- oxygen vacancy with 2 incorporated fluorine atoms near the interface of monoclinic HfO2(001) on amorphous SiO2, 0.6 Å into the a-SiO2 from interface 1: TASK (remark: one site in one model; the same calculation in HSE06 missed its lab check) 0/-2 transition energy with respect to the valence-band top of monoclinic HfO2 4.91 eV
- Pca2_1 Hf0.5Zr0.5O2(111) ferroelectric capacitor with Pt(111) electrodes under short-circuit boundary conditions, 6 cation planes thick, ordered alloy, fcc Pt strained to fit the film, abrupt single-domain model, polarization counted from cubic fluorite, with 1/2 O removed for each outermost cation at its top interface, polarized toward the top interface: RPBE on r2SCAN+rVV10 geometries (remark: the same calculation in HSE06 missed its lab check; an electrode reconstructed) EC − EF at the interface that the polarisation points away from 2.16 eV, Φn (P pointing toward the interface) 1.96 eV, hole injection barrier at the electrode from which the polarization points away 1.98 eV, hole SBH at the interface on the head side of the polarization vector 2.18 eV
- gaseous MoF5(SH), name: pentafluoro(sulfanyl)molybdenum: CCSD(T)//ωB97X-D3(BJ) (remark: not checked against measurements) IE_v 11.21 eV, adiabatic IE with rearrangement upon ionization 10.13 eV, adiabatic electron affinity EA_ad 4.13 eV
- α-quartz SiO2 in P3221, Ge on Si's site next to Mg on Si's site, charge -1, spin 1/2, about C1 symmetry, nucleus: Si with 4 O at 1.61 to 1.63 Å, 3.76 Å from the atom with the most spin: r2SCAN on HSE06 geometries (remark: HSE06, which gave the structure, may spread the hole too far) Voronoi spin population of the atom -0.001 electrons
- rutile GeO2 in P42/mnm, Al(Ge)-N(O) complex, charge +1, spin 1/2, about C1 symmetry, nucleus: Ge with 5 O at 1.84 to 1.92 Å and 1 N at 1.94 Å, 1.94 Å from the atom with the most spin: PBEsol on HSE06 geometries (remark: this charge is never the stable one; the isotropic part lacks core polarization) ⁷³Ge isotropic HF parameter a 13.8 MHz, ⁷³Ge axial hyperfine parameter b (defined by A∥ = a + 2b) 0.31 MHz
- GaN, F(N)-Mn(Ga) complex, charge +2, spin 2, about Cs symmetry, nucleus: F with 3 Ga at 2.17 to 2.22 Å and 1 Mn at 2.29 Å, part of the defect, 2.29 Å from the atom with the most spin: DD-PBE0 on HSE06 geometries isotropic ¹⁹F hyperfine coupling constant 75.5 MHz, ¹⁹F dipolar hyperfine coupling T (A∥ = A_iso + 2T) 14.0 MHz, Voronoi spin population of the atom 0.057 electrons
- MFM capacitor of wurtzite-structure Al0.67Sc0.33N (0001) on W(110) and under Al(111), with the electrodes shorted, 8 cation planes thick, ordered alloy with zigzag chains of the rarer cation, bcc W and fcc Al strained to fit the film, abrupt single-domain model, at the bottom electrode: PBEsol on r2SCAN+rVV10 geometries (remark: the same calculation in r2SCAN+rVV10 missed its lab check; an electrode reconstructed; includes any change in the interface's bonding) Φn(P away from electrode) − Φn(P toward electrode) -0.54 eV
- H interstitial near the Ge(001) interface with SiO2, 7.2 Å from interface 2 into the Ge, q = +1: bonded to 2 Ge, q = -1: bonded to 1 Ge: hybrid DFT (HSE06) (remark: one site in one model; this method missed its lab check; includes rebonding) mass-weighted structural difference between the equilibrium geometries in charge states +1 and -1 9.0 amu^½ Å
- the aqueous conversion of [Ta(C5H9NO2)(OH)5] (octahedral, singlet, ligand bound by 1 carboxyl O, protonated at amine N) to [Ta(C5H8NO2)(OH)4] (octahedral, singlet, ligand bound by 1 amine N and 1 carboxyl O), balanced by liquid water; ligand, in any protonation state: L-prolinate: r2SCAN-D4/SMD//B3LYP-D4 with no outer waters (remark: not checked against measurements) standard ΔG at 25 °C -10.0 kJ mol⁻¹
- ordered Hf0.5Zr0.5O2 in Pc, La(Hf)-Ti(Hf) complex, polar orthorhombic phase, Hf and Zr in alternate (001) planes, charge -1, atom: Ti with 7 O at 1.81 to 2.58 Å, part of the defect: HSE06 ΔSCF on r2SCAN geometries (remark: such values missed their lab check, which had only other elements) Ti 2p binding energy minus that of titanium substituting for hafnium in charge state 0 -0.34 eV
- Mo in place of Sc at the Σ11 (113)[1-10] symmetric tilt boundary of an L1_2 Al3Sc bicrystal, Sc substitutional site, 2.6 Å off the boundary plane, 1 solute/1.11 nm²: DFT (r2SCAN) (remark: not checked against measurements) bulk-to-segregation-site energy difference for the solute, substitutional in bulk Al3Sc as reference (negative = exothermic segregation) -0.36 eV
- one bromine atom introduced into the amorphous TiSi structure, in one cell, at the most stable site, with nearby atoms Ti 2.53, Ti 2.56, Ti 2.56, Ti 2.62, Ti 2.70, Ti 2.71, Ti 3.23 Å away: DFT (r2SCAN) (remark: a most stable site has a host atom moved to another place, and a lower one may have been missed; a learned potential made the glass) wavenumber of the lowest of three localised bromine modes in a rigid host 154 cm-1, frozen-host Br vibrational frequency ν2 (second of three in ascending order) 170 cm-1, highest of the three local vibrational mode (LVM) frequencies of Br in the frozen host 218 cm-1
- VN in P-6m2, Pd diffusion via vacancies, substitutional on the N site, paired with a N vacancy, chemical potentials limited by the elemental phases or spontaneous vacancy formation, competing compounds neglected: PBEsol on r2SCAN geometries (remark: the same calculation in r2SCAN missed its lab check; an upper bound; diffusion in real samples may be far faster) activation energy for diffusion including vacancy formation in the vanadium-rich limit 3.39 eV, activation energy for diffusion including vacancy formation in the nitrogen-rich limit 6.15 eV
- intermediate of the gas-phase ligand exchange Ru(acac)3 + BH3 → RuH(acac)2 + BH2OC(CH3)(CHC(CH3)(O)), doublet, with both the old and the new bonds; acac: acetylacetonate: ωB97X-D3(BJ) entropy with respect to the infinitely separated reactants (298 K, 1 bar) -157.0 J/(mol K), r(Ru–B) for the extra bond linking the two reactants 2.57 Å, MBO of the extra Ru–B bond between the two reactants 0.27, Hirshfeld charge of the first reactant fragment 0.25 e, net spin population (α − β) on the first reactant moiety 1.00
- aqueous cleavage of the Zn-O bond of Zn(OH)(H2O)2-OIn(OH)2(H2O) (a cluster model of an oxide of In, Ga, Zn or Sn, such as IGZO or ITO) by water, 3 extra explicit H2O, pure water, hydrolysis reaction: LC-ωPBE-D3(BJ)/SMD//B3LYP-D4 (remark: this method missed its lab check; includes the metal's uptake of water; the metal may hold too few waters; forms with a further bridge, which can be much lower, were left out) ΔG(separated reactants → reactant complex) at 25 °C -14.4 kJ mol⁻¹, free energy barrier to Zn–O bond breaking measured from the isolated reactants at 25 °C 28.9 kJ mol⁻¹, Gibbs energy ΔG of the post-reactive complex relative to the reactants at infinite separation (25 °C) 5.7 kJ mol⁻¹
- amorphous In-Ga-Zn-O (In:Ga:Zn = 2:1:2), Zn atom (bonded to 4 O at 1.92 to 2.06 Å), melt-quench model no. 5, without defects: r2SCAN with semicore states (remark: such values missed their lab check; a learned potential made the glass) ⁶⁷Zn NQCC (C_Q) -21.2 MHz
- WC in P-6m2, WC prototype, [10-10] compression, all other stresses zero: DFT (r2SCAN) (remark: past the first instability in r2SCAN) relative volume change at 16% compressive strain -6.9 %, relative volume change at 17% compressive strain -6.9 %, relative volume change at 18% compressive strain -6.5 %
- Ni(PF3)3(a) → Ni(PF3)2(a) + PF3(a) at the Al-terminated Ni2Al3(10-11) surface: harmonic transition-state theory on r2SCAN+rVV10//rev-vdW-DF2 (remark: the same calculation in rev-vdW-DF2 missed its lab check on barriers; an adsorbate has partly split; no saddle was found on the path) log10 of the reverse reaction rate per site in s⁻¹ at unit coverages and 300 °C -5.2
- Si/Ti-terminated Ti5Si3(0001) with S in a subsurface interstitial position, 2.1 S/nm², most stable site at a depth of 2.15–4.3 Å: rev-vdW-DF2 (remark: this method missed its lab check on pure metals) absorption energy (S referenced to gas-phase H2S − H2, negative = exothermic) -3.21 eV, energy with respect to surface-adsorbed S -0.03 eV
- the reaction Ti(HN(CH3)2)(N(CH3)2)Cp(NH)* → Ti(N(CH3)2)Cp(NH)* + HN(CH3)2* on N/Ti-terminated TiN(100): rev-vdW-DF2 (remark: this method puts whole depositions too far uphill) ΔE_rxn (species adsorbed separately) -1.48 eV
- gas-phase abstraction Si(CH3)3(N(CH3)2) + F → Si(CH3)3(N(CH2)(CH3)) + HF: r2SCAN-D4 on a saddle from the learned potential OrbMol-v2 (remark: not checked against measurements; DFT didn't confirm this saddle) doublet transition-state energy without ZPE, relative to the free reactants -1.8 kJ mol⁻¹
- Ta at the Rh(111)/β-Si3N4(0001) coincidence interface, preferred site, area per solute 1.56 nm², surface cell ratio 25:3, relative rotation 30°, residual Si3N4 strain 2% / 2%: DFT (r2SCAN) (remark: an idealized interface, with no sites tried inside the Si3N4) shortest Ta-N distance from the solute 2.02 Å, shortest Ta-Rh distance from the solute 2.64 Å, Bader charge on the Ta solute atom 1.80 e, atomic magnetic moment of the Ta solute, Hirshfeld partitioning 0.00 Bohr magnetons, Voronoi polyhedral volume of the Ta solute atom 14.3 Å3
- Ti3SiC2 in P63/mmc, Os(i) diffusion: DFT (r2SCAN) Bader charge on Os at the saddle point -2.17 e, μ(Os) at the transition state 0 Bohr magnetons, saddle-point relaxation volume 15.5 Å3, closest Os-Si contact in the saddle-point configuration 2.30 Å, closest Os-Ti contact in the saddle-point configuration 2.57 Å
- NiAl in Pm-3m, randomly distributed Mo_Ni substitutional defects, Ni-site fraction 24%, overall site fraction 11.8/100: DFT-PBEsol theoretical density 6.23 g/cm^3, volumetric strain with respect to the ideal crystal with an equal number of sites (error bar of at least 0.5 percentage points) 7.8 %
- reaction RuCp2* → Ru(cyclo[CCHCHCHCH])(Cp)* + H* on Ru(10-15) precovered with 8.9 CO per nm², periodic surface cell of 1.69 square nanometres: harmonic transition-state theory on RPBE//rev-vdW-DF2 (remark: an adsorbate's ring lies on the surface, and has nearly left its metal; may be too fast, as any rise to the separated fragments isn't counted; the reactant is unbound in this method, so this means little) decadic logarithm of the forward rate coefficient in s⁻¹ at 200 °C 3.8, decadic logarithm of the forward rate coefficient in s⁻¹ at 300 °C 5.4, decadic logarithm of the forward rate coefficient in s⁻¹ at 400 °C 6.6
- monoclinic HfO2 in P21/c, Ba on Hf's site next to interstitial Cu, charge 0, spin 1/2, about C1 symmetry, nucleus: Cu with 4 O at 1.90 to 1.93 Å and 2 Hf at 2.55 to 2.56 Å, part of the defect and with the most spin: r2SCAN on HSE06 geometries (remark: transition-metal guests' couplings missed their lab check; much of the isotropic part may be the PAW potential's error; the orbital term is left out, and may be large) copper-63 isotropic hyperfine parameter -356 MHz
- amorphous In-Ga oxide (In:Ga = 2:1), In atom (bonded to 6 O; to 5 O without the defect; 2.75 Å from the defect) at interstitial H (charge -1; as a hydroxyl; nearest metals In at 2.5 Å, In at 2.7 Å, In at 2.7 Å, In at 2.7 Å and In at 2.8 Å): DFT (r2SCAN) (remark: such values missed their lab check, which had only other elements; a learned potential made the glass; metals trap two of the electrons, and in HSE06 such forms are almost never as stable as charge +1; includes a lasting rearrangement of the glass) QCC C_Q for In-115 -82 MHz, EFG tensor asymmetry 0.65
- beta-Ga2O3 in C2/m, Fe(Ga)-Zn(Ga) complex, charge 0, spin 2, on the Ga site with 4 O at a mean 1.84 Å and the Ga site with 6 O at a mean 2.00 Å, about C1 symmetry, nucleus: Fe with 6 O at 1.75 to 2.13 Å, part of the defect and with the most spin: DD-PBE0 on HSE06 geometries Voronoi spin population of the atom 3.627 electrons
- Si, Zn(Si)-Cr(i) complex, charge +1, spin 3/2, about C3v symmetry, nucleus: Cr with 1 Zn at 2.45 Å and 9 Si at 2.57 to 2.87 Å, part of the defect and with the most spin: hybrid DFT (HSE06) (remark: may be spin-contaminated) Voronoi spin population of the atom 3.610 electrons, net s-electron spin within the atom's projector augmented-wave sphere 0.039 electrons, p contribution to the site's PAW-sphere spin magnetisation 0.035 electrons, integrated d spin density inside the atomic PAW sphere 3.378 electrons
- amorphous In-Ga-Zn-O (In:Ga:Zn = 3:1:2), O atom (neighbours Ga at 1.93 Å (which has 5 O), In at 2.18 Å (6 O), In at 2.20 Å (6 O), In at 2.23 Å (5 O); 3.97 Å from the defect) at an O vacancy with one H 2.0 Å away (charge -1; as H on metal; the missing O was bonded to 3 In; the metals nearest to the vacant site are In at 1.7 Å, In at 1.7 Å, In at 2.2 Å, Ga at 3.6 Å and Ga at 3.6 Å): LAK on r2SCAN geometries (remark: such values missed their lab check; a learned potential made the glass; metals trap two of the electrons, and in HSE06 such forms are almost never as stable as charge +1) C_Q (e²qQ/h) of ¹⁷O -3.01 MHz, EFG tensor asymmetry 0.53
- 2H-WS2 (P63/mmc) with Cl on 1.56% of the S sites (5.7×10²⁰ cm⁻³), bulk layered crystal, periodic array of neutral dopants, at the undoped r2SCAN+rVV10 lattice, site symmetry m, no spin-orbit coupling: r2SCAN on r2SCAN+rVV10 geometries (remark: not checked against measurements; another form is close in energy, and other methods may prefer it) energy of the conduction valley at 0.25 of the way from K to H relative to the band edge in the undoped host 0.168 eV, shift on doping of the conduction valley located 0.25 of the way from K to H relative to the conduction band minimum 0.036 eV
- indium gallium oxide (amorphous, 1 In per 1 Ga), Ga atom (bonded to 4 O; to 5 O without the defect; 2.56 Å from the defect) at interstitial H (charge -1; as a hydroxyl; nearest metals Ga at 2.4 Å, In at 2.5 Å, In at 2.6 Å, Ga at 2.6 Å and Ga at 2.8 Å): HSE06 on r2SCAN geometries (remark: such values missed their lab check; a learned potential made the glass; it may ionize in a larger cell; metals trap two of the electrons, and in HSE06 such forms are almost never as stable as charge +1; includes a lasting rearrangement of the glass; the sign means little, as η is near 1) ⁷¹Ga quadrupole coupling constant (C_Q) 14.0 MHz